Calculated properties

Ni3Si (space group Pm-3m), Cl trapped at a vacancy of Si, Cl next to 12 Ni by r2SCAN → d$_{min}$(Cl-Ni) 2.54 Å, off-center displacement of Cl from the vacancy at the nearest ideal Si site 0.00 Å
interstitial H near the interface of HfO2 on In-terminated InAs(001), 2.1 Å into the InAs from interface 1, the upper cation-terminated (001) face of InAs against HfO2, bonded to 1 As at charge +1, bonded to 1 In at charge -1 by TASK (remark: one site in one model; one charge is only metastable; the same calculation in HSE06 missed its lab check) → E(+1/0) − E$_{V}$, with E$_{V}$ of InAs 1.15 eV, E(+1/-1) − E$_{V}$, with E$_{V}$ of InAs 0.88 eV, E(0/-1) − E$_{V}$, with E$_{V}$ of InAs 0.60 eV
alpha-GaN, magnesium-on-gallium substitution neighboring a silicon-on-gallium substitution (Mg$_{Ga}$–Si$_{Ga}$), charge 0, atom: Mg with 4 N at 2.02 to 2.09 Å, part of the defect by r2SCAN ΔSCF (remark: such values missed their lab check, which had only other elements; the frozen core may make Mg's shifts 10 to 20% too large) → Mg 2p binding energy minus that of magnesium substituting for gallium in charge state -1 0.59 eV, Mg 2p initial-state CLS vs. Mg_Ga (q = -1) 0.57 eV, Mg 2p XPS shift due to final-state effects (referenced to magnesium substituting for gallium in the -1 charge state) 0.02 eV
the reaction C2H4* → 2 CH2* on Ir(100) by rev-vdW-DF2 (remark: this method missed its lab check) → reaction barrier measured from the adsorbed reactant 1.13 eV, E$_{TS}$ − E(gas-phase reactant) -0.55 eV
amorphous oxide with a metal composition of In:Ga:Zn = 5:1:6, Zn atom (bonded to 4 O; 3.77 Å from the defect) at an O vacancy holding one H (charge +1; as H on metal; the missing O was bonded to 2 In and 1 Ga; nearest metals Ga at 1.8 Å, In at 2.5 Å, In at 2.5 Å, Zn at 3.2 Å and In at 3.6 Å) by HSE06 on r2SCAN geometries (remark: such values missed their lab check; a learned potential made the glass) → ⁶⁷Zn quadrupolar coupling constant C_Q -22.1 MHz
reaction Al(C2H5)2(Cp)* → Al(C2H5)2* + (Cp)* on Al-terminated NiAl(100) by r2SCAN+rVV10//rev-vdW-DF2 (remark: the same calculation in rev-vdW-DF2 missed its lab check; an adsorbate's ring lies on the surface, and has nearly left its metal; no saddle was found on the path) → barrier along the proposed path, relative to the adsorbed reactant 0.18 eV
4-atom niobium cluster supported on monolayer HfS$_{2}$ in the 1T phase by r2SCAN+rVV10 (remark: this method missed its lab check; reactions weren't searched for, so a lower one may exist) → energy of the surface-bond-breaking configuration relative to the lowest-energy intact configuration -0.26 eV
Zn-Ge co-doped h-BN-like GaN (16.7% Zn, 16.7% Ge of cation sites), constrained to be planar, no applied stress, one SQS realization with cell contents Ga$_{32}$Zn$_{8}$Ge$_{8}$N$_{48}$ by LDA (remark: not checked against measurements) → lattice parameter a 3.281 Å, c 4.673 Å